Calculated properties

| crystal | space group | case | theory | remark | result |
|---|---|---|---|---|---|
| orthorhombic AlGa4InRu2 | Pnnm | (1 0 1) slab | r²SCAN | may be polar | specific surface energy 1.4 J/m^2 |
| orthorhombic Zn3Cu5Pt | Imm2 | - | r²SCAN | - | K0 154 GPa |